Computed values

crystal  symmetry  system  functional  result
ordered In0.5Al0.5Cl3  C2, #5  +0.5% uniaxial deformation along [100]  HSE06+D3  strong-absorption edge at α = 10 × 10⁴ cm⁻¹ 5.637 eV; spectral reflectance at 589 nm 7.908 %; optical constant n at 589 nm 1.782; optical extinction coefficient at a wavelength of 589 nm 0.000; optical constant n at 193 nm 2.036; optical extinction coefficient at a wavelength of 193 nm 0.364
Hf3Ti3Ge2Si  P-62m, #189  -  r2SCAN+rVV10  electronic DOS in a window of about ±0.2 eV centered on the Fermi energy 0.463 states/eV per atom
Mn4FeNi3  Pmmm, #47  -  SevenNet-0 (machine-learned potential)  compression modulus 140 GPa
Cd5HgO6  C2/m, #12  -  DFT-r2SCAN  electronic DOS in a window of about ±0.4 eV centered on the Fermi energy 0.247 states/eV per atom
ordered Sr0.5Ca0.5Sn0.5Ge0.5Se2  P2/m, #10  -  r2SCAN+rVV10  cell volume per atom 27 A^3/atom
ordered Ba0.25Ca0.75GeO3  Pm, #6  -  DFT-PBEsol  CBM effective mass 0.47 m₀
ordered PbS0.375Se0.5Te0.125  P4/mmm, #123  -  DFT-r2SCAN  harmonic average of the effective mass of holes over crystal directions 0.183 m₀
Lu2Ni3MnGe4  P-4m2, #115  -  MACE-MPA-0 (machine-learned potential)  formation enthalpy -0.6 eV atom⁻¹